Within RPBE at r2SCAN's lattice, the Mo-N pair (Mo_{In}–N_{O}) in c-In2O3 (charge +2, C1 symmetry, local vibrational mode: the 3rd highest of 4 found about its light atoms, mostly of atoms other than the defect's N, in a phonon gap) (remark: its lab check passed, but had no case like this) is found to have a harmonic wavenumber of 280 cm-1.
Within ωB97M-V/SMD//B3LYP-D4, the aqueous oxidation of the Ge-Ge bond of Ge(GeH3)2(OH)-GeH3 (a cluster model of germanium) by peracetic acid with HF (3 further explicit waters, etchant at 1 mol/L, its parts already together, multistep oxidation) (remark: this method missed its lab check; probably too high, as this functional overestimates saddles with a long O-O bond) is found to have a Gibbs energy of the second transition state relative to the separated reactants (2 Ge-O bonds form, Ge-Ge breaks and O-O breaks, 25 °C) of 100.9 kJ/mol.
CH3OH adsorbed on Rh(211) precovered with 1.7 acac per nm² (1.78 nm² cell, acac: acetylacetonate) was studied in rev-vdW-DF2, where its shortest bond from adsorbate O to surface Rh equals 2.17 Å, its C-H bond length within the adsorbate equals 1.10 Å, its C-O bond length within the adsorbate equals 1.44 Å and its O-H bond length within the adsorbate equals 1.01 Å.
Within RPBE on r2SCAN geometries, Pd on N's site in HfN in Fm-3m (remark: not checked against measurements) is found to have a solution energy (against bulk Pd and N2) of 5.62 eV.
Within rev-vdW-DF2//r2SCAN+rVV10, the etch step (*O)3Si(CH3) + OH(g) → (*O)3Si(CH2•) + H2O(g) (OH• taking H) on low-cristobalite SiO2(101) carrying 4.9 single silanol (≡Si–OH) sites per nm² (1.63 nm² cell) (remark: r2SCAN+rVV10 missed its lab check on barriers; a barrierless path may exist; semilocal DFT tends to lower or remove radicals' barriers) is found to have an activation barrier (from the adsorbed state) of -0.07 eV, a transition-state energy (relative to the separated reactants) of -0.68 eV, a reverse barrier (from the adsorbed products) of 0.70 eV and an overall barrier (largest rise from any state to a later one, desorption included) of 0.61 eV.
Within harmonic transition-state theory on optB88-vdW//rev-vdW-DF2, HCOOH(a) → HCOO(a) + H(a) on Ru(10-15) precovered with 1.2 2,3-dimethylbutadiene/nm² (1.69 nm² cell, dmbd: 2,3-dimethylbutadiene) (remark: the same calculation in rev-vdW-DF2 missed its lab check on clean surfaces' barriers; any barrier to entering the layer is left out) is found to have a log10 of the reaction probability per collision from the gas (300 °C, if the layer doesn't block it) of 0.0.
The band of the antisymmetric Hf-O stretch of O bonded to two Hf and Mo (mixed with the skeletal bend at Mo bonded to Cl and five O; skeletal bend at Hf bonded to seven O; one mode per cell) at the reacting site before the step O-H* + O-MoO2Cl* → (O)2MoO2* + HCl (earlier: MoO2Cl2 binds at O-H and loses Cl as HCl) on hydroxylated m-HfO2(001) surface at a bridging OH coverage of 7.6 nm⁻² (1.1 nm² cell) was studied in rev-vdW-DF2 (remark: such values missed their lab check in r2SCAN+rVV10; less sure, as it couples to atoms that were held), where its harmonic wavenumber equals 641 cm-1.
A Ga atom (bonded to 4 O; to 5 O without the defect; 3.99 Å from the defect) at an O vacancy (charge +2; the missing O was bonded to 3 Ga; nearest metals Ga at 2.0 Å, Ga at 2.2 Å, Ga at 2.2 Å, Ga at 3.1 Å and Ga at 3.6 Å) in amorphous GaZnO_x (Ga/Zn = 5/1) was studied in DFT (r2SCAN) (remark: not checked against measurements; a learned potential made the glass; without the cell's charged background, about 0.2 eV higher per unit of positive charge; with the core hole its sign may differ), where its initial-state Ga 1s binding-energy shift (relative to its element's mean in the defect-free film) equals 0.18 eV and its initial-state Ga 1s binding-energy shift (relative to the same atom without the defect) equals 0.15 eV.